First-principles data

Calculations on the F⁻ + TaHF⁺ ion-pair channel of gas-phase TaHF2 under electron impact with PBE0-D3(BJ)//ωB97X-D3(BJ) (remark: not checked against measurements; a ground state's spin is unsure) yield a 0 K thermochemical limit for the reaction of 11.17 eV.
Calculations on Ni3AuSi6 (space group R-3m) (r2SCAN-optimized geometry) with r2SCAN+SOC yield a resistivity–mean free path product for transport along a, constant-λ approximation of 13.2 ×10⁻¹⁶ Ω m², a ρ₀λ product along c (constant mean free path approximation) of 64.9 ×10⁻¹⁶ Ω m² and a ρλ product (constant mean free path, from the direction-averaged conductivity) of 18.0 ×10⁻¹⁶ Ω m².
Calculations on the gas-phase ion-pair formation e⁻ + SnEt3 → SnEt2⁻ + C2H5⁺ + e⁻ with ωB97M-V//ωB97X-D3(BJ) (remark: not checked against measurements) yield a 0 K thermochemical limit for the reaction of 8.72 eV.
With r2SCAN+rVV10, we obtain for a suspended 7-cation-layer-thick membrane cut parallel to the (100) plane of polar orthorhombic HfO2 (Pmn2_1) (Miller indices referred to a 3.4 × 5.1 × 3.8 Å cell, clean surface) (remark: not checked against measurements; it may have no barrier to the lower form; only metastable) an ECN of cation layer 1 from each surface, averaged over the two sides of 4.9, an ECN of cation layer 2 from each surface, averaged over the two sides of 6.4, an ECN of cation layer 3 from each surface, averaged over the two sides of 6.7 and an ECN of cation layer 4 from each surface, averaged over the two sides of 6.8.